- low-cristobalite SiO₂ (101) facet terminated by single silanols at 4.9/nm², O atom (in a molecule with no bond to the surface; bonded to C; one of 2 alike) of intact adsorbed RuCpEt(CO)2, 0.61 nm⁻² coverage: PBEsol ΔSCF on r2SCAN+rVV10 geometries (remark: not checked against measurements) core-level O 1s binding-energy shift (relative to O bonded to C in gaseous RuCpEt(CO)2) 0.25 eV
- dangling bond on an As atom back-bonded to one As, one Ga and one In, near the interface between Al₂O₃ and In₀.₅Ga₀.₅As(001) terminated by As, 1.3 Å into the In0.5Ga0.5As from interface 1, the upper As-terminated (001) face of In0.5Ga0.5As against Al2O3, total charge -1, reaction: As-H → bare As + H in a nearby bond: HISS (remark: one path at one site in one model; the bonds that change differ from those named; an end point may not be fully relaxed; may include a change elsewhere in the stack; the path dips below its end; not checked against measurements) energy of the final state relative to the neutral passivated site alone and an electron at the conduction edge of In0.5Ga0.5As 0.61 eV
- amorphous InGaO_x (In/Ga = 1/2), O atom (bonded to 3 Ga at 1.88 to 1.96 Å), quenched, defect-free, sample ID 5: HSE06 on r2SCAN geometries (remark: such values missed their lab check; a learned potential made the glass) quadrupole coupling C_Q of ¹⁷O 4.77 MHz
- (110) facet of ZnF₂, reaction Zn* + F* + CH3COOH(g) → Zn(CH3COO)* + HF(g) at a top Zn atom (originally bonded to 5 F), 1.65 nm² supercell: RPBE//r2SCAN+rVV10 (remark: not checked against measurements) reaction energy of the ligand's uptake -0.06 eV
- interstitial Ru in amorphous As₂Se₃, q = -1 e, Fermi level in mid-gap, arithmetic mean over the global-minimum sites of the cells: DD-PBE0 on r2SCAN geometries (remark: not checked against measurements; a learned potential made the glass; the guest binds to a flaw of the glass in some cells) solution energy (against a free Ru atom) -6.19 eV
- pristine (110) face of RuO₂, ordered monolayer of the carboxylic acid C9H18O2 (R-COOH → RCOO* + H*, R = octyl, H* on a surface anion), grafting density 3.4 molecules/nm², 2 per simulation cell: rev-vdW-DF2 (remark: not checked against measurements; r2SCAN+rVV10's magnetism here may be an artefact) work function of the uncoated surface 5.68 eV
- short-circuited TiN(111)/ZrO₂(001)/TiN(111) capacitor with a polar Pca2_1 film and Ti-terminated electrodes, 8 cation planes thick, rock-salt TiN strained to fit the film, abrupt single-domain model, polarization counted from cubic fluorite, with 1/2 O removed for each outermost cation at its top interface, polarized away from the top interface: spin-polarized r2SCAN+rVV10 on geometries relaxed without spin (remark: the same calculation in HSE06 missed its lab check) electron barrier (interface that the polarization points away from) 0.83 eV, electron barrier (interface that the polarization points toward) 0.59 eV, hole barrier (interface that the polarization points away from) 3.62 eV, hole barrier (interface that the polarization points toward) 3.86 eV
- Si(100)-(2×1):H with one H per dimer Si atom, one impact of a neutral 25 eV Ne atom, θ_i = 0°, b = 1.92 Å from Si at −1.2 Å and 0.14 Å from Si at −2.5 Å relative to the top, T_slab = 0 K, at max force on the projectile: r²SCAN (remark: not checked against measurements; one trajectory, not a mean) potential energy (relative to the slab at rest and the projectile far away) 16.02 eV
- amorphous In-Zn oxide (In:Zn = 5:1), O atom (bonded to 4 In at 2.10 to 2.34 Å), defect-free, quenched sample 4: r²SCAN (remark: such values missed their lab check; a learned potential made the glass) quadrupole coupling C_Q of ¹⁷O 2.47 MHz, field-gradient asymmetry η 0.36
- unsupported 6-cation-layer (101) slab cleaved from ferroelectric o-HfO₂ (Pca21), spontaneous polarization along c, positive termination takes up 1 OH⁻ and negative termination 1 H⁺, both per 36 Å²: r2SCAN on r2SCAN+rVV10 geometries (remark: not checked against measurements; the bare film is only metastable) energy change from the bare film (per pair of charges put on the faces, taking up H2O, negative if favorable) -3.390 eV
- In₀.₅Ga₀.₅As(110) (clean surface), etch step (*As)(*Br)GaBr2 → the surface without it + GaBr3(g) (GaBr3 leaving; once the site has reacted with 3 Br2), cell area 1.46 nm²: r2SCAN+rVV10 (remark: the alloy is an ordered stand-in) zero-point correction to the reaction energy (to the separated products) -0.02 eV
- OH-terminated β-Ga₂O₃(010) with 5.8 terminal and 5.8 bridging hydroxyls per nm², O atom (in C2H3O2; bonded to C, and to Ga of the surface; one of 2 alike) of the adsorbed product of the step OH* + AcOH → OAc* + H2O, 0.73 nm⁻² coverage: r2SCAN ΔSCF on r2SCAN+rVV10 geometries (remark: its lab check passed, but had no case like this; the product may have lower forms) core-level O 1s binding energy (from the vacuum level of the adsorbate-free surface, calibrated to one measured line) 537.04 eV, core-level O 1s binding-energy shift (relative to the substrate's own line) 1.30 eV, initial-state part of the O 1s shift (relative to the substrate's own line) 0.41 eV, final-state (screening) part of the O 1s shift (relative to the substrate's own line) 0.89 eV
- Al3Sc [Pm-3m], L12 structure, in compression along [111], other stresses relaxed: r²SCAN Young's modulus (at small strain) 200 GPa
- 3C-SiC [F-43m], P on Si's site next to a vacancy of Si, 3C polytype, charge 0, Cs symmetry, atom: the defect's P, with 4 C as neighbours: r²SCAN (remark: the ground state's spin is unsure) single-atom (Einstein) wavenumber (stiffest axis, with all other atoms held) 528 cm-1, single-atom (Einstein) wavenumber (middle axis, with all other atoms held) 512 cm-1, single-atom (Einstein) wavenumber (softest axis, with all other atoms held) 480 cm-1
- monoclinic Hf₀.₅Zr₀.₅O₂, space group P21/c, with Ba on 6.25% and Nb on 12.5% of cation sites, cell and ions relaxed to zero stress, single Hf₁₃Zr₁₃Nb₄Ba₂O₆₄ SQS cell: DFT-LDA (remark: not checked against measurements; the monoclinic phase is strongly distorted) shortest edge of the pseudocubic cell 5.109 Å, middle edge of the pseudocubic cell 5.182 Å, longest edge of the pseudocubic cell 5.239 Å
- reaction RhCp(CO)2* → Rh(CO)2* + (Cp)* on Rh(100): rev-vdW-DF2 (remark: this method missed its lab check; an adsorbate's ring lies on the surface, and has nearly left its metal) activation barrier from the adsorbed reactant 0.27 eV
- Mo at the Cu(111)/TaN(0001) coincidence interface with N-terminated WC-type TaN, solute replacing the most open Cu atom, one per 0.66 nm², 4:3 surface-cell coincidence, 30° rotation, strain on TaN -0.6% and -0.6%: r²SCAN (remark: not checked against measurements; an idealized interface, with no sites tried inside the TaN; the two sides sheared, so it depends on the coverage) segregation energy from a substitutional site in bulk Cu (negative if bound) 0.02 eV
- N_O near the a-SiO₂/a-InGaZnO₄ interface, distance to interface 1 = 6.5 Å, in a-InGaZnO₄, nearest neighbors 1 × Ga, 1 × In, 1 × Zn: HSE (remark: one site in one model; a metastable level; the glass itself may hold the carrier; includes a wider rearrangement of the stack; not converged with the cell's size; an unsure charge correction; this method missed its lab check) transition level above valence band of amorphous InGaZnO4 (+3/+2) 2.25 eV, transition level below conduction band of amorphous InGaZnO4 (+3/+2) 0.37 eV, transition level above valence band of amorphous SiO2 (+3/+2) 2.61 eV, transition level below conduction band of amorphous SiO2 (+3/+2) 4.86 eV
- chromium at the Σ7 (321)[1̄11] symmetric tilt grain boundary in body-centered cubic molybdenum, solute swapped for a Mo atom 3.3 Å from the plane of the boundary, one per 0.93 nm² of boundary area: r²SCAN (remark: this method missed its lab check) segregation energy from a substitutional site in bulk Mo (negative if bound) -0.01 eV
- interfacial Ni in the Rh(111)/Si₃N₄(0001) coincidence interface (beta polymorph of Si₃N₄), one solute atom per 1.56 nm², with Si₃N₄ strained 2% and 2% to fit a 25:3 surface-cell match at 30° rotation: RPBE (remark: the same calculation in r2SCAN missed its lab check; an idealized interface, with no sites tried inside the Si3N4; the fracture surfaces are metastable; includes a transfer of charge that parted faces wouldn't have) Rice-Wang change in the work of separation per solute atom (negative if embrittling) (solute on the Si3N4 fracture surface) 0.81 eV
- a-InGaZnO₄ surface at a coverage of 6.9 OH/nm², band of the N-H stretch of hydrogen-bonded NH bonded to C and Si (one mode per cell) at the reacting site before the step O-H* + O-SiH2(NHtBu)* → (O)2SiH2* + tBuNH2 (earlier: SiH2(NHtBu)2 binds at O-H and loses NHtBu as tBuNH2), 1.2 nm² surface cell: rev-vdW-DF2 (remark: not checked against measurements; one small patch, and a learned potential made the glass) infrared intensity (per cell, field normal to the surface) 60 km/mol
- sapphire (Al₂O₃), substitutional carbon impurity at the oxygen site adjacent to a substitutional carbon impurity at the oxygen site, charge 0, spin 1, about C1 symmetry, nucleus: C with 1 C at 1.43 Å and 3 Al at 1.97 to 2.05 Å, part of the defect, 1.43 Å from the atom with the most spin: r2SCAN on HSE06 geometries (remark: in a test radical the isotropic part was over 25% off the all-electron value) isotropic ¹³C hyperfine coupling a 19.2 MHz, axial ¹³C hyperfine coupling b (A∥ = a + 2b) -15.0 MHz
- amorphous InGaO_x (In/Ga = 2/1), O atom (bonded to 1 In and 2 Ga; 2.71 Å from the defect) at interstitial H (charge -1; as H on metal; nearest metals Ga at 1.5 Å, In at 2.5 Å, Ga at 2.6 Å, Ga at 3.1 Å and In at 3.4 Å): LAK on r2SCAN geometries (remark: such values missed their lab check; a learned potential made the glass; usually not the lowest form at this charge; includes a lasting rearrangement of the glass) quadrupole coupling C_Q of ¹⁷O 5.57 MHz
- gaseous Ba2(C9H10BN6)4 (C9H10BN6 has SMILES c1cnn([BH-](n2cccn2)n2cccn2)c1), from the crystal with space group C2/c, 2 formula units per primitive cell, an ordered model of a disordered crystal: rev-vdW-DF2 dipole moment 0.00 D, lowest harmonic wavenumber 7 cm-1, mean Ba-N bond length 2.931 Å, mean Ba-C bond length 3.198 Å